Computed values

Task: estimate the DFT (r2SCAN) result for a Zn atom (bonded to 4 O; 2.57 Å from the defect) at an O vacancy holding two H (charge +2; as one H on metal and a hydroxyl; the missing O was bonded to 1 In and 3 Zn; nearest metals Zn at 1.9 Å, In at 1.9 Å, Zn at 2.0 Å, Zn at 3.1 Å and Zn at 3.2 Å) in low-density amorphous InGaZnO₄ (4.75 g/cm³) (remark: not checked against measurements; a learned potential made the glass; without the cell's charged background, about 0.2 eV higher per unit of positive charge; with the core hole its sign may differ).
Answer: Zn 1s binding energy shift without final-state effects, relative to the Zn average in the defect-free film 0.18 eV and Zn 1s binding energy shift in the initial-state approximation, relative to the same atom without the defect 0.38 eV